First-principles data

- TaRhIrGa [I-4m2]: DFT-r2SCAN free-carrier plasma frequency 2.64 eV, root-mean-square Fermi velocity 4.49 ×10⁵ m/s, ρ·λ 38.3 ×10⁻¹⁶ Ω m², lowest Drude plasma frequency 1.75 eV, maximum Drude plasma frequency 3.85 eV, resistivity–mean free path product along the best axis 19.7 ×10⁻¹⁶ Ω m²
- Sr2Rh3O8 [C2/m]: DFT-r2SCAN C46 1.9 GPa
- La2Ag2Ga3 [C2/m]: DFT-r2SCAN 5d-projected local density of states at the Fermi level per eV per lanthanum atom 0.84, 4f-projected local density of states at the Fermi level per eV per lanthanum atom 0.095, 4d-projected local density of states at the Fermi level per eV per silver atom 0.075, 4s-projected local density of states at the Fermi level per eV per gallium atom 0.035, 4p-projected local density of states at the Fermi level per eV per gallium atom 0.50
- Au4InBi [Cmcm]: DFT-r2SCAN R(450 nm) 67 %, R(550 nm) 70 %, R(633 nm) 73 %, R(650 nm) 73 %
- Na2Li3TlI6 [C2/m]: r2SCAN+rVV10 mean atoms-in-molecules (AIM) charge on Na 0.87 e, mean atoms-in-molecules (AIM) charge on Li 0.91 e, mean atoms-in-molecules (AIM) charge on Tl 0.55 e, mean atoms-in-molecules (AIM) charge on I -0.84 e
- CuNb2Te4 [Pm]: DFT-r2SCAN R(450 nm) 40 %, R(550 nm) 37 %, R(633 nm) 35 %, R(650 nm) 35 %
- YHfPd4Al2 [P-6m2]: DFT-r2SCAN number of electrons in occupied 4d states per Y atom 1.9, mean energy of the filled yttrium 4d states measured from the Fermi level -2.43 eV, number of electrons in occupied 5d states per Hf atom 2.7, mean energy of the filled hafnium 5d states measured from the Fermi level -2.73 eV, number of electrons in occupied 4d states per Pd atom 9.3, mean energy of the filled palladium 4d states measured from the Fermi level -3.75 eV
- Mg3Pt4Al [P4/mmm]: DFT-r2SCAN interband ε_2 at 3 eV 11, interband ε_2 at 5 eV 5.0